Computed values

| Compound | Case | Theory | Remark | Isotropic hyperfine parameter A_iso of ¹⁴N [MHz] | Nitrogen-14 anisotropic hyperfine parameter (A∥ − a)/2 [MHz] |
|---|---|---|---|---|---|
| wurtzite gallium(III) nitride | Cr_Ga defect, charge 0, spin 3/2, about C1 symmetry, nucleus: N with 3 Ga at 1.95 Å and 1 Cr at 1.96 Å, 1.96 Å from the atom with the most spin | r2SCAN on HSE06 geometries | in a test radical the isotropic part was over 25% off the all-electron value | -2.53 | -0.70 |